Calculated properties

Formula & Symmetry & System & Functional & Quadrupole coupling eQVzz/h of ²⁷Al [MHz] & Field-gradient asymmetry η & Net spin on the atom (in its Voronoi cell) [electrons] & Net s spin on the atom (in its PAW sphere) [electrons] & Net p spin on the atom (in its PAW sphere) [electrons] & Net d spin on the atom (in its PAW sphere) [electrons] \\
\hline
wurtzite AlN & P6$_{3}$mc & S atom occupying a N lattice site, charge 0, spin 1/2, about Cs symmetry, nucleus: Al with 4 N at 1.90 to 1.93 Å, 2.66 Å from the atom with the most spin, mean of 2 alike & hybrid DFT (HSE06) & 2.04 & 0.49 & 0.117 & 0.002 & 0.017 & 0.015 \\